First-principles data

According to DFT (r2SCAN), GaCoFe3 (Cm, No. 8) has a net magnetic moment μ of 1.91 Bohr magnetons per atom.
At the DFT (r2SCAN) level, FeTe2 (Pa-3) shows a net magnetic moment μ of 0.00 Bohr magnetons per atom.
At the DFT (r2SCAN) level, AlZn2Ti9 (P4/mmm, No. 123) shows a net magnetic moment μ of 0.00 Bohr magnetons per atom.
According to DFT (r2SCAN), NiMn2Si (I-4m2, No. 119) has a net magnetic moment μ of 0.08 Bohr magnetons per atom.